Sb$_{5}$Se$_{5}$S$_{2}$ (C2/m, monoclinic)
functional: PBEsol
shortest interatomic distance: 2.650 Å

W4MoS7Se3 (Cm), neutral W interstitial, 30-atom cell, from the pure elements
functional: PBEsol
remark: doubtful: it includes the strain energy of another functional's geometry
ΔE$_{f}$: 4.12 eV

Zr$_{3}$Zn$_{3}$N (Fd$\bar{3}$m, cubic), Zn-site Sn (6-fold site), 1 of 12 replaced
functional: r2SCAN
a-axis length: 12.16 Å
mean dopant–neighbour distance over the 6 closest atoms: 2.739 Å
relative variation of the volume per atom: 1.958 %

LaAuGa2 (R-3m), Si substituting for Ga, 1 in 16
functional: PBEsol
substitutional energy: -0.02 eV

(11$\bar{2}$0)-oriented ZrNbCGe surface (P$\bar{3}$m1, trigonal), thickness t = 6.5 Å
functional: r2SCAN
γ$_{surf}$: 2.18 J m-2

CoPtNi$_{2}$Si$_{5}$ (P3m1, trigonal)
functional: OFR2
near-Fermi-level density of states (DOS, window half-width ≈ 0.4 eV): 0.380 states/eV per atom

NaCl-type SnSe, Sn-site Ti, 1 of 16 replaced
functional: PBEsol+DMFT
largest local d moment surviving at long times in the paramagnet: 2.177 μB
largest unscreened (instantaneous) d-shell local moment: 2.414 μB

TaSiC$_{2}$ (R3m, rhombohedral), neutral Ta on the Si site, 28-atom simulation cell, with respect to the elemental phases
functional: PBEsol
ΔE$_{f}$: -0.08 eV

ordered CdS$_{0.75}$Se$_{0.25}$ (Pm, monoclinic)
functional: HLE16
calculated widest band gap in the vicinity of the Fermi level: 2.290 eV
calculated highest occupied to lowest unoccupied eigenvalue gap: 2.290 eV

TaMnCo$_{2}$ (Fm$\bar{3}$m, cubic)
functional: HISS
total magnetic moment per atom: 1.50 μ_B/atom

Fe$_{5}$Al$_{4}$Si (P4/mmm, tetragonal)
functional: PBEsol+DMFT
largest local d moment surviving at long times in the paramagnet: 0.576 μB
largest unscreened (instantaneous) d-shell local moment: 1.718 μB
quasiparticle mass enhancement: 1.607

Hf$_{2}$TaC$_{2}$N (P3m1, trigonal)
functional: r2SCAN+SOC
near-Fermi-level density of states (DOS, window half-width ≈ 0.4 eV): 0.258 states/eV per atom